1. θ-Al2O3 (C2/m), Si dopant on an Al site adjacent to an O monovacancy, C1-symmetric defect at the 3-fold O site, q = 0: RPBE at r2SCAN's lattice mean distance from Si to 3 O neighbours (for the defect's Si) 1.736 Å